tetragonal HfO₂ (space group P4₂/nmc), (100) slab, 8.9 Å thick film / GGA-PBE / ionization potential: 5.03 eV
10H-PbI₂, two-dimensional crystal, thickness of 3 layers / PBE0@PBE / ionization potential: 7.00 eV